Calculated properties

According to hybrid DFT (HSE06), TaNbPt in Fmmm, no. 69 has a cell volume per atom of 18 Å^3/atom.

According to r2SCAN+D3(BJ), Zr₂TiVS₈ in P3̄m1, no. 164 (external pressure of 4 GPa) has a cell volume per atom of 19 Å^3/atom.

At the PET-OMat-S (machine-learned potential) level, ordered LaFeSi₀.₅Ge₁.₅ in Cm, no. 8 shows a cell volume per atom of 19 Å^3/atom.

According to SG4, ordered Cs₁.₅K₁.₅Sb in R3̄m, no. 166 has a cell volume per atom of 56 Å^3/atom.

At the DFT (r2SCAN) level, Co₂Al₂Pb in P3̄m1, no. 164 shows a cell volume per atom of 15 Å^3/atom.

At the DFT (r2SCAN) level, Mg₃SnSe₂Te₂ in R3m, no. 160 shows a cell volume per atom of 25 Å^3/atom.

At the DFT (PBEsol) level, Nb₃MoRu₂ in P4/mmm, no. 123 (-0.75% [001] uniaxial strain) shows a cell volume per atom of 16 Å^3/atom.

According to SevenNet-0+D3(BJ) (machine-learned potential), ZrTiPd2Si2 in R3m has a cell volume per atom of 17 Å^3/atom.

At the DFT-LDA level, FePb in P6/mmm, no. 191 shows a cell volume per atom of 18 Å^3/atom.

According to PET-MAD-S 1.6 (machine-learned potential), Pb8S5SeTe2 in P2/m (+1.5% uniaxial strain along [001]) has a cell volume per atom of 29 Å^3/atom.

According to r2SCAN+D3(BJ), BaAs₂O₄ in R3̄m, no. 166 has a cell volume per atom of 17 Å^3/atom.

According to rev-vdW-DF2, BrF5 in Cmc21 (remark: doubtful: two programs disagree under rev-vdW-DF2) has a cell volume per atom of 16 Å^3/atom.

At the SOGGA level, Y₃IrCuNiAl₃ in P6̄2m, no. 189 shows a cell volume per atom of 18 Å^3/atom.

According to CAM-B3LYP, Mg₆TiO₈ in Fm3̄m, no. 225 (-1% [001] uniaxial strain) has a cell volume per atom of 10 Å^3/atom.

According to DFT (PBEsol), ordered Ge₁.₂₅Si₁.₇₅C in Pm, no. 6 has a cell volume per atom of 15 Å^3/atom.

At the MACE-MPA-0 (machine-learned potential) level, TiTaFeNi in F4̄3m, no. 216 shows a cell volume per atom of 14 Å^3/atom.